DFT results

[rev-vdW-DF2//r2SCAN+rVV10] pristine Ru(0001), reaction [C5HF6O2]* + HfCl4 → Cl* + [C5HF6O2]HfCl3* at a full inhibitor layer of hexafluoroacetylacetone (enol) (bound by Hhfac → C5HO2F6* + ½ H2; 2.5 per nm²), 1.57 nm² cell (remark: not checked against measurements): reaction energy to the adsorbed products, relative to the separated reactants = -0.15 eV
[ωB97M-V//r2SCAN+rVV10 with a CCSD(T) cluster correction] SiOCH, modeled as methylated amorphous SiO₂ with 2.8 Si-CH₃ and 1.4 OH per nm², reaction O-H* + benzaldehyde → O-(benzaldehyde·H)*, 1.45 nm² cell (remark: not checked against measurements; one patch of a glass that a learned potential made; the slab may have a lower form): reaction energy to the adsorbed products, relative to the separated reactants = -0.64 eV